Calculated properties

chalcopyrite ZnGeAs2 (space group I-42d) / r2SCAN / formation energy from the elements: -0.23 eV/atom [measured: formation enthalpy -73.2 kJ/mol, or -0.19 eV/atom]
Ba2GaTaO6 (space group Fm-3m, #225), temperature: 300 / HSE06 / κL along the highest-κL direction (BTE, HSE06, 300 K): 7.55 W/(m K) / κL,avg (300 K, isotopically pure, BTE, HSE06): 7.60 W/(m K) / τ_4ph⁻¹/τ_tot⁻¹ for heat-carrying phonons at room temperature (HSE06, Boltzmann equation): 5.4 % / phonon mean free path at which the normalized cumulative κL reaches 0.5 (BTE with HSE06, T = 300 K): 19.4 nm / aa component of the lattice thermal conductivity tensor at room temperature (phonon Boltzmann equation, DFT-HSE06): 7.55 W/(m K) / b-axis lattice thermal conductivity at room temperature (HSE06, phonon BTE): 7.55 W/(m K)
NaAc3GeTe3 (space group Pm-3m), (100) surface / r2SCAN+rVV10 / surface energy: 0.54 J/m2
hexagonal antiperovskite Ba3SbN, temperature: 300 / r2SCAN+rVV10 / lattice thermal conductivity κL in the c direction at room temperature from the phonon BTE with the r2SCAN functional: 2.63 W/(m K)
PtHg (space group P4/mmm), (201) surface / r2SCAN / electron work function: 4.56 eV
ScSbTe3 (space group Pnma, #62) / r2SCAN's bands fitted to HSE06's (with spin-orbit coupling) / E_CBM − E_VBM of the bands used (HSE06+SOC): 0.95 eV
Mg2AlVN4 (space group I-4, #82), temperature: 300 / r2SCAN+rVV10 / lattice thermal conductivity κL in the c direction at room temperature from the phonon BTE with the r2SCAN functional: 64.16 W/(m K)
ordered K0.5Li0.5O (space group P63/mmc, #194) / HSE06, on the structure from r2SCAN, of the electrons alone, at long wavelengths / Δn (HSE06): 0.159 / index of refraction calculated with HSE06: 1.579